Simulation summary

| formula | space group | functional | remark | result |
|---|---|---|---|---|
| Y3RuRh2 | P4/mmm | r2SCAN | - | field gradient Vzz (Ru) 2.48 ×10²¹ V/m²; field gradient's asymmetry (Ru) 0.00; quadrupole coupling size (Ru) 27.6 MHz; highest NQR line (Ru) 8.29 MHz; field gradient Vzz (Rh) -1.35 ×10²¹ V/m²; field gradient's asymmetry (Rh) 0.00 |
| tetragonal Ba2Eu3Cu2Mn2O12 | I4/mmm | r2SCAN+U | metallic, and in good metals electrons carry most of the heat | bulk over shear modulus 1.80; longitudinal sound speed 5.73 km/s; transverse sound speed 3.23 km/s; mean sound speed 3.60 km/s; Debye temperature 460 K; minimum lattice thermal conductivity 1.3 W/(m K) |
| Ba2Pd3Ga2 | C2/m | r2SCAN | - | electrons per atom (filled shells, Ga 4p) 2.4; band centre from the Fermi level (filled shells, Ga 4p) -2.46 eV |
| monoclinic Y2AuGa2 | C2/m | r2SCAN | - | electrons per atom (filled shells, Y 4d) 2.0; band centre from the Fermi level (filled shells, Y 4d) -2.15 eV; electrons per atom (filled shells, Au 5d) 9.5; band centre from the Fermi level (filled shells, Au 5d) -5.20 eV; electrons per atom (filled shells, Ga 4s) 1.2; band centre from the Fermi level (filled shells, Ga 4s) -6.48 eV |